DFT results

carbon occupying interstitial sites at the (011) twin boundary of MnP-structured NiSi, 1.51 solute atoms per nm²; LAK + Landauer transport (remark: the same calculation in r2SCAN missed its lab check on pure metals' clean boundaries; may not be converged); solute-induced increase in specific grain boundary resistance: -0.2 fΩ m²; AR: 1.69 fΩ m²; mean reflection coefficient for electrons: 48.6 %; G/A (Landauer): 0.2876 ×10¹⁵ S/m²
monoclinic HfO2, ruthenium at an interstitial site (Ru_i), net spin 1 μB at charge +3 and 2 μB at charge +2; r²SCAN + one-dimensional multiphonon theory with HSE06 coupling (remark: a lower electronic state was found; the spin is unsure; the host also self-traps holes; the repulsion is overstated; depends on where the coupling is taken; such values missed their lab check badly, and real capture can be far faster); direct nonradiative multiphonon hole capture cross section at T = 300 K, initial charge state +2: 4.9e-20 cm²
fluorinated α-Al2O3(0001) with 10.2 F/nm², reaction Al(TMEDA)* + 3 F* → Al vacancy + AlF3(TMEDA)(g) (TMEDA = tetramethylethylenediamine) at a top Al atom (originally bonded to 3 F and 3 O), in a rebuilt form of the surface, 1.37 nm² cell; RPBE//r²SCAN+rVV10 (remark: not checked against measurements; the starting site has a lower form; the surface has many rebuilt forms, and lower ones may exist); desorption energy of the volatile etch product: 1.66 eV
orthorhombic Pca2_1 Hf0.5Zr0.5O2 with La and Sc on 3.12% and 3.12% of the cation sites and compensating V_O on 1.56% of the O sites, stress-free, one quasi-random Hf15Zr15LaScO63 cell; HSE06 (remark: not checked against measurements); unit-cell edge length a: 5.264 angstrom; unit-cell parameter b: 5.054 angstrom; unit-cell parameter c: 5.095 angstrom
H/Ru(0001) (θ = 1 ML, fcc hollows), reaction BuSH → SBu* + H* (by S-H scission; BuSH = butanethiol), 1.01 nm² cell, gas at 10 Pa; transition-state theory on optB88-vdW//r²SCAN+rVV10 (remark: r2SCAN+rVV10 missed its lab check on sticking probabilities; assumes that the H is carried off); lg(r_net / s⁻¹) per site, competing pathways excluded, T = 150 °C: -4.6; lg(r_net / s⁻¹) per site, competing pathways excluded, T = 250 °C: -3.9; lg(r_net / s⁻¹) per site, competing pathways excluded, T = 350 °C: -3.4; lg(r_net / s⁻¹) per site, competing pathways excluded, T = 450 °C: -3.0
Zr2Si in I4/mcm, Zr on Si's site; r²SCAN + dilute-defect thermodynamics with r²SCAN vibrations (remark: not checked against measurements; uses lower magnetic states in which it wasn't relaxed); log10 c_eq (per lattice site) at 400 °C, stoichiometric composition: -23.5; log10 of the equilibrium defect concentration per lattice site at 400 °C with 0.2 at.% excess Si: -38.9; log10 of the equilibrium defect concentration per lattice site at 400 °C with 0.2 at.% excess Zr: -2.7
the gas-phase dissociation SiF2Br⁺ → SiFBr⁺ + F; ωB97M-V//ωB97X-D3(BJ) (remark: not checked against measurements); dissociation energy at 0 K: 6.01 eV
CH2C(C)O adsorbate on Mo(321); rev-vdW-DF2 (remark: this method missed its lab check); reaction energy to form it from the gases CH4, H2O and H2: 1.68 eV